ordered Sr0.2Ca0.8O (C2/m) by an optimally tuned hybrid (PBE-based, with a spin-orbit correction) -> calculated energy difference ΔEg between the smallest direct and fundamental band gaps using the optimally tuned (OT) hybrid 0.33 eV
ScInF6 (R-3) by an optimally tuned hybrid (PBE-based, with a spin-orbit correction) -> calculated energy difference ΔEg between the smallest direct and fundamental band gaps using the optimally tuned (OT) hybrid 0.00 eV
monoclinic AlNbO4 by an optimally tuned hybrid (PBE-based, with a spin-orbit correction) -> calculated energy difference ΔEg between the smallest direct and fundamental band gaps using the optimally tuned (OT) hybrid 0.24 eV
AgZn2BO4 (I-42m) by an optimally tuned hybrid (PBE-based, with a spin-orbit correction) -> calculated energy difference ΔEg between the smallest direct and fundamental band gaps using the optimally tuned (OT) hybrid 0.99 eV